Calculated properties

## bilayer of GaSe-type GaInS2 (S-In-Ga-S from the bottom) on HfSe2 in AbC AbbA stacking, atomic planes listed from the bottom, A/B/C for anions, layers strained to share one in-plane unit cell
HSE06 on r2SCAN+rVV10 geometries results
remark: not checked against measurements
valence band maximum at the Γ point with respect to the top-surface vacuum level: -5.656 eV
projected weight of the highest-energy valence band state on layer 1 from the bottom: 100 %
projected weight of the highest-energy valence band state on layer 2 from the bottom: 0.00 %
energy of the conduction band bottom at M with the top-side vacuum level set to zero: -4.456 eV
proportion of the conduction-band-edge state localised in layer 1 from the bottom: 99 %
proportion of the conduction-band-edge state localised in layer 2 from the bottom: 1 %